Co3Rh (space group P-6m2, no. 187) by PBEsol -> ⟨v_F⟩ 2.979 10⁵ m/s, maximum local spin moment 1.718 μ_B, direction-averaged Drude plasma frequency 5.933 eV, bare in-plane plasma frequency ω_p,ab 6.270 eV, ω_p ∥ c 5.193 eV, ρ_0λ averaged over transport directions 6.645 10⁻¹⁶ Ω m²
La2Mn7As4 (space group Pmn21, no. 31) by PBE -> lattice parameter a 3.869 Å, cell length b 9.968 Å, c-axis length 11.25 Å
Ta4VN5 (space group I4/m, no. 87) by SevenNet-l3i5 (machine-learned potential) -> V/N 11 Å3/atom
CdO (space group P63mc, no. 186) by r²SCAN -> isotropic shear modulus μ (Hill approximation) 15.89 GPa, Hill-averaged Young's modulus 45.44 GPa, C11 132.8 GPa, C12 105.7 GPa, C13 89.98 GPa, C33 135.3 GPa